With PBEsol, we obtain for rutile TiO2 with 1 In_Ti and 1 Li_i per 16-f.u. cell (lowest arrangement found, stress-free, space group P1, the ideal rutile cell's axes a ≤ b, single domain at 0 K and fixed strain) (remark: the same calculation in r2SCAN+rVV10 missed its lab check; the rutile cell can't hold a distortion that may lower it; undoped rutile TiO2 comes out much too soft) a lowest principal static permittivity of 108, a middle principal static permittivity of 190 and a highest principal static permittivity of 225.